Calculated properties

InBi (space group F-43m, No. 216), (110)-oriented surface, 7.1 Å thick
functional: DFT (PBEsol)
surface energy: 0.35 J/m²

BaTaSbO6 (space group P312, No. 149), (11-20)-oriented surface, 10.7 Å thick
functional: DFT (PBEsol)
surface energy: 0.96 J/m²

LiAlO2 (space group P4_12_12, No. 92), (001)-oriented surface, 7.8 Å thick
functional: DFT (PBEsol)
surface energy: 1.69 J/m²

CoNiSi2 (space group P2_1, No. 4), (100)-oriented surface, 8.8 Å thick
functional: DFT (PBE)
remark: doubtful: it includes the strain energy of another functional's geometry
surface energy: 1.87 J/m²